PBE+D3(BJ) gives a Se-for-Br substitution in orthorhombic GaSBr (Pmmn) (1/8 substitution) an a of 3.554 angstrom, a lattice constant b of 5.053 angstrom, a lattice parameter c of 7.523 angstrom, an avg. dopant–NN distance (2 neighbors) of 2.496 angstrom and a volume change per atom of -2.078 %.